1. Zr (zirconium) (P6₃/mmc), Cr diffusion via vacancies, substitutional on the Zr site, paired with V_Zr: PBEsol on r2SCAN geometries (remark: not checked against measurements) migration barrier (within the (001) plane) 0.79 eV, upper bound on the migration barrier (in all three dimensions) 0.80 eV, top of the highest hop in which the guest moves (above the lowest guest-vacancy pair) 0.79 eV, solute-vacancy binding energy (positive if they attract) 0.00 eV
2. theta-alumina, interstitial Pt (Ptᵢ) diffusion, path: the lowest for long-range travel along one line, charge 0: r2SCAN meta-GGA (remark: not checked against measurements) migration barrier 0.93 eV, migration volume (positive if pressure raises the barrier) 2.1 Å³, slope of the migration barrier with tensile biaxial strain in the (001) plane -48 meV/%, slope of the migration barrier with tensile strain under uniaxial stress along [100] -15 meV/%
3. Mo₃Al (Pm-3n), Ca diffusion via vacancies, substitutional on the Mo site, paired with V_Mo: PBEsol on r2SCAN geometries (remark: not checked against measurements; an upper bound; activation energies built on it missed their lab check) migration barrier (along [010]) 4.44 eV, upper bound on the migration barrier (in all three dimensions) 4.71 eV, top of the highest hop in which the guest moves (above the lowest guest-vacancy pair) 2.50 eV
4. HfC (Fm-3m), Li migration by the vacancy mechanism, on Hf's site, paired with a vacancy of Hf: RPBE on r2SCAN geometries (remark: not checked against measurements; activation energies built on it missed their lab check) migration barrier (in all three dimensions) 4.72 eV, top of the highest hop in which the guest moves (above the lowest guest-vacancy pair) 1.92 eV
5. TaC (tantalum carbide) (Fm-3m), interstitial Nb (Nbᵢ) diffusion: PBEsol on r2SCAN geometries (remark: not checked against measurements) migration barrier (in all three dimensions) 0.42 eV, solution energy at the highest saddle (against bulk Nb) 12.29 eV
6. TiSi (Pnma), Zn migration by the vacancy mechanism, on Si's site, paired with a vacancy of Si, axes b < c < a: optB86b-vdW on r2SCAN geometries (remark: not checked against measurements; activation energies built on it missed their lab check) migration barrier (along [100]) 2.82 eV, upper bound on the migration barrier (in all three dimensions) 2.90 eV, top of the highest hop in which the guest moves (above the lowest guest-vacancy pair) 2.67 eV
7. TaB₂ (tantalum diboride) (P6/mmm), interstitial Cd (Cdᵢ) diffusion: PBEsol on r2SCAN geometries (remark: not checked against measurements) migration barrier (within the (001) plane) 2.56 eV, upper bound on the migration barrier (in all three dimensions) 4.67 eV, solution energy at the highest saddle (against bulk Cd) 13.93 eV, energy of the true interstitial above the lowest form, where it takes a host atom's site 2.63 eV, migration barrier as a true interstitial, never resting on a host atom's site 2.08 eV
8. surface Si vacancy on Si-terminated LaSi₂(101) (ThSi₂ structure), ideal, unreconstructed surface: DFT (PBEsol) (remark: the same calculation in r2SCAN missed its lab check on pure metals' adatoms; its lowest form is 2 × Si vacancy plus Si adatom; a lower path may exist; a lower form of the defect may exist; may not be converged with the cell's size; another, rearranged cut of this plane is lower; this ideal face wouldn't be stable in equilibrium) migration barrier (across [010]) 2.34 eV, saddle-point energy relative to the unreconstructed defect (across [010]) 1.83 eV
9. Ta₄N₃ (I4/mmm), interstitial Sn (Snᵢ) diffusion, ordered-vacancy NaCl-type structure: RPBE on r2SCAN geometries (remark: not checked against measurements; a lower path may be missing) migration barrier (within the (001) plane) 3.49 eV, upper bound on the migration barrier (in all three dimensions) 4.79 eV, solution energy at the highest saddle (against bulk Sn) 11.81 eV
10. zinc-blende gallium phosphide (F-43m), interstitial Co (Coᵢ) diffusion, path: the lowest for long-range travel, charge +1: HSE06 hybrid DFT (remark: not checked against measurements) migration barrier 0.65 eV
11. diffusion of the interstitial C in bulk CoSi2: r2SCAN meta-GGA (remark: this method missed its lab check; the defect's lowest form includes an antisite, and might come apart; some host atoms leave their sites in the lowest form) migration barrier 1.52 eV
12. RuTi (Pm-3m), Cr diffusion via vacancies, substitutional on the Ru site, paired with V_Ru: RPBE on r2SCAN geometries (remark: not checked against measurements; an upper bound; activation energies built on it missed their lab check) migration barrier (in all three dimensions) 3.88 eV, top of the highest hop in which the guest moves (above the lowest guest-vacancy pair) 3.07 eV